Calculated properties

According to r2SCAN + SOC, SnCrSr₂O₆ in C2/m, #12 has an orbital contribution to the Cr magnetic moment with spins oriented along [0.02 0 1] of -0.045 μ_B and an orbital moment μ_L of Cr for b-axis magnetisation of -0.044 μ_B.
According to r2SCAN + SOC, Cr2RhPt9 in P4/mmm has a local orbital moment on Rh for spin quantisation along the c axis of 0.051 μ_B, a m_orb(Cr) for M ∥ [110] of 0.114 μ_B and a m_orb(Rh) for M ∥ [110] of 0.044 μ_B.